- bare monoclinic HfO2(001), surface Hf atom (bonded to 6 O; 1.1 Å below the surface's top heavy atom; one of 4 alike): HSE06 ΔSCF on r²SCAN+rVV10 geometries (remark: its lab check passed, but had no case like this; the surface is metastable, as it has a lower form; less sure for a transition metal in a compound) Hf 4f7/2 core-level shift with respect to the substrate line -0.14 eV